Computed values

r2SCAN run on L10 CoNi (P4/mmm), (100) surface finished: surface energy = 2.67 J m-2
r2SCAN+rVV10 with HSE06 band edges run on Cr(110) on SiO2(001) (α-cristobalite structure) finished: barrier height ΦBn = 3.08 eV [experiment: Cr on SiO2 (amorphous): Schottky barrier for electrons 3.27 eV (film, 298 K, photoemission)]
r2SCAN+rVV10 with HSE06 band edges run on Pna2₁ CdP₂(110) with a P6₃mc ZnO(112̄0) overlayer, coincidence cell 2 finished: valence band offset Ev(ZnO) − Ev(CdP₂) = -1.52 eV, conduction band offset Ec(ZnO) − Ec(CdP₂) = -1.11 eV
r2SCAN run on CoSi on a ZnS(001) substrate finished: interface energy = 1.97 J m-2